Formula & Space group & Theory & Formation energy from the elements [eV atom⁻¹] \\
\hline
Pd$_5$CoGe$_3$ & Amm2, No. 38 & r²SCAN & -0.40 \\